Within HSE06, pyrochlore Re₂Cd₂O₇ is found to have a Re spin magnetic moment m_s of 0.97 Bohr magnetons.